Calculated properties

the gas-phase ion-pair formation e⁻ + SnHMe → SnH⁺ + CH3⁻ + e⁻ | ωB97M-V//ωB97X-D3(BJ) (remark: not checked against measurements) | thermodynamic threshold energy at 0 K: 9.53 eV
the gas-phase ion-pair formation e⁻ + POI2 → PI2⁺ + O⁻ + e⁻ | r2SCAN-D4//ωB97X-D3(BJ) (remark: not checked against measurements) | thermodynamic threshold energy at 0 K: 11.68 eV
electron-impact fragmentation of NbF4 gas into the cation NbF3⁺ and the atomic anion F⁻ | ωB97M-V//ωB97X-D3(BJ) (remark: not checked against measurements) | thermodynamic threshold energy at 0 K: 10.68 eV
the gas-phase dissociative ionization e⁻ + RuOBr4 → RuOBr3⁺ + Br + 2 e⁻ | CCSD(T)//ωB97X-D3(BJ) (remark: not checked against measurements; some of this molecule's thresholds have a large triples correction) | thermodynamic threshold energy at 0 K: 10.48 eV
gas-phase dissociative electron attachment e⁻ + OSiMe3 → SiMe3⁻ + O, parent molecule: trimethylsiloxyl radical | CCSD(T)//ωB97X-D3(BJ) (remark: not checked against measurements) | thermodynamic threshold energy at 0 K: 3.99 eV
gas-phase dissociative ionization e⁻ + PdCp(allyl) → PdCp⁺ + allyl + 2 e⁻ | B2GP-PLYP-D3(BJ)//ωB97X-D3(BJ) (remark: not checked against measurements) | thermodynamic threshold energy at 0 K: 10.11 eV
SiClI + F⁻ channel of DEA to gaseous SiFClI | r2SCAN-D4//ωB97X-D3(BJ) (remark: not checked against measurements) | thermodynamic threshold energy at 0 K: 1.62 eV
the gas-phase dissociative ionization e⁻ + SiHClBr → SiClBr⁺ + H + 2 e⁻ | r2SCAN-D4//ωB97X-D3(BJ) (remark: not checked against measurements) | thermodynamic threshold energy at 0 K: 11.37 eV
gas-phase dissociative ionization e⁻ + Al(iBu)2 → Al(iBu)⁺ + iBu + 2 e⁻ | r2SCAN-D4//ωB97X-D3(BJ) (remark: not checked against measurements) | thermodynamic threshold energy at 0 K: 8.84 eV
ion-pair dissociation of gaseous Co(CO) into Co⁻ and CO⁺ by electron impact | ωB97M-V//ωB97X-D3(BJ) (remark: not checked against measurements; spin-contaminated) | thermodynamic threshold energy at 0 K: 14.21 eV
the gas-phase dissociative electron attachment e⁻ + H2O2 → HO2⁻ + H, parent molecule: hydrogen peroxide | PBE0-D3(BJ)//ωB97X-D3(BJ) (remark: not checked against measurements) | thermodynamic threshold energy at 0 K: 2.69 eV
gas-phase dissociative ionization e⁻ + Cu(NEtMe) → Cu + NEtMe⁺ (rearranged) + 2 e⁻ | r2SCAN-D4//ωB97X-D3(BJ) (remark: not checked against measurements) | thermodynamic threshold energy at 0 K: 7.31 eV
RuOBr2 + Br⁺ + 2e⁻ channel in the electron ionization of gas-phase RuOBr3 | ωB97M-V//ωB97X-D3(BJ) (remark: not checked against measurements; a ground state's spin is unsure) | thermodynamic threshold energy at 0 K: 13.37 eV
Cl⁻ + SnCl2(OCH2CF3)⁺ (rearranged) ion-pair channel of gas-phase SnCl3(OCH2CF3) under electron impact | ωB97M-V//ωB97X-D3(BJ) (remark: not checked against measurements) | thermodynamic threshold energy at 0 K: 8.12 eV
GaF + F⁺ + 2e⁻ channel in the electron ionization of gas-phase GaF2 | ωB97M-V//ωB97X-D3(BJ) (remark: not checked against measurements) | thermodynamic threshold energy at 0 K: 20.25 eV
the gas-phase dissociative electron attachment e⁻ + BH2(OiPr) → BH2⁻ + OiPr | r2SCAN-D4//ωB97X-D3(BJ) (remark: not checked against measurements; a ground state's spin is unsure) | thermodynamic threshold energy at 0 K: 5.27 eV
the gas-phase dissociative electron attachment e⁻ + Ru(dmbd)(CO) → Ru(dmbd)⁻ + CO, dmbd: 2,3-dimethylbutadiene | PBE0-D3(BJ)//ωB97X-D3(BJ) (remark: not checked against measurements) | thermodynamic threshold energy at 0 K: 2.06 eV
the gas-phase dissociative ionization e⁻ + GaMe3(NMe3) → GaMe3⁺ + NMe3 + 2 e⁻ | B2GP-PLYP-D3(BJ)//ωB97X-D3(BJ) (remark: not checked against measurements) | thermodynamic threshold energy at 0 K: 9.46 eV
gas-phase dissociative ionization e⁻ + NiF(acac) → Ni(acac) + F⁺ + 2 e⁻, acac: acetylacetonato | ωB97M-V//ωB97X-D3(BJ) (remark: not checked against measurements) | thermodynamic threshold energy at 0 K: 22.06 eV
MoOCl + O⁺ + 2e⁻ channel in the electron ionization of gas-phase MoO2Cl | r2SCAN-D4//ωB97X-D3(BJ) (remark: not checked against measurements) | thermodynamic threshold energy at 0 K: 20.15 eV
gas-phase dissociative ionization e⁻ + InH(OtBu) → In(OtBu)⁺ + H + 2 e⁻ | ωB97M-V//ωB97X-D3(BJ) (remark: not checked against measurements) | thermodynamic threshold energy at 0 K: 9.06 eV
gas-phase ion-pair formation e⁻ + MoCl5(SMe) → MoCl4(SMe)⁺ (rearranged) + Cl⁻ + e⁻ | r2SCAN-D4//ωB97X-D3(BJ) (remark: not checked against measurements) | thermodynamic threshold energy at 0 K: 6.47 eV
gas-phase dissociative ionization e⁻ + GeMe(CF3) → Ge(CF3) + CH3⁺ + 2 e⁻ | CCSD(T)//ωB97X-D3(BJ) (remark: not checked against measurements) | thermodynamic threshold energy at 0 K: 12.64 eV
the gas-phase dissociative electron attachment e⁻ + TiF2Cl → TiFCl + F⁻ | PBE0-D3(BJ)//ωB97X-D3(BJ) (remark: not checked against measurements) | thermodynamic threshold energy at 0 K: 2.90 eV
InH(OH) + H⁻ channel of DEA to gaseous InH2(OH) | PBE0-D3(BJ)//ωB97X-D3(BJ) (remark: not checked against measurements) | thermodynamic threshold energy at 0 K: 2.22 eV
gas-phase ion-pair formation e⁻ + SiCl3(NHtBu) → SiCl2(NHtBu)⁺ + Cl⁻ + e⁻ | B2GP-PLYP-D3(BJ)//ωB97X-D3(BJ) (remark: not checked against measurements) | thermodynamic threshold energy at 0 K: 7.76 eV
gas-phase dissociative electron attachment e⁻ + HfCp2H2 → HfCp2H + H⁻ | PBE0-D3(BJ)//ωB97X-D3(BJ) (remark: not checked against measurements) | thermodynamic threshold energy at 0 K: 2.42 eV
B(NH2)2 + H⁺ + 2e⁻ channel in the electron ionization of gas-phase BH(NH2)2 | r2SCAN-D4//ωB97X-D3(BJ) (remark: not checked against measurements) | thermodynamic threshold energy at 0 K: 17.93 eV
the gas-phase dissociative ionization e⁻ + SiH2(OH)2 → SiH2(OH) + OH⁺ + 2 e⁻ | CCSD(T)//ωB97X-D3(BJ) (remark: not checked against measurements) | thermodynamic threshold energy at 0 K: 18.56 eV
gas-phase electron–IrF2 collision process yielding the IrF⁺ fragment ion, a neutral F atom and 2 free electrons | CCSD(T)//ωB97X-D3(BJ) (remark: not checked against measurements) | thermodynamic threshold energy at 0 K: 14.25 eV
gas-phase dissociative ionization e⁻ + HfBr(NMe2)2 → HfBr(NMe2) + NMe2⁺ + 2 e⁻ | PBE0-D3(BJ)//ωB97X-D3(BJ) (remark: not checked against measurements; the spin-orbit correction may lower a closed shell slightly too much; a ground state's spin is unsure; the ion is taken intact, though it has a lower isomer) | thermodynamic threshold energy at 0 K: 12.61 eV
the gas-phase dissociative electron attachment e⁻ + Zr(OMe)4 → Zr(OMe)3⁻ + OCH3 | B2GP-PLYP-D3(BJ)//ωB97X-D3(BJ) (remark: not checked against measurements) | thermodynamic threshold energy at 0 K: 4.61 eV